First-principles data

| crystal | space group | case | theory | remark | Voronoi spin population of the atom [electrons] |
|---|---|---|---|---|---|
| monoclinic HfO2 | P21/c | interstitial Ru, charge -1, spin 1/2, about C1 symmetry, nucleus: Hf with 7 O at 2.04 to 2.24 Å, 4.48 Å from the atom with the most spin | DD-PBE0 on HSE06 geometries | this charge is never the stable one | 0.013 |
| beta-Si3N4 | - | titanium at the silicon position, charge -2, spin 1, about Cs symmetry, nucleus: Si with 4 N at 1.72 to 1.74 Å, 4.66 Å from the atom with the most spin | DD-PBE0 on HSE06 geometries | - | 0.007 |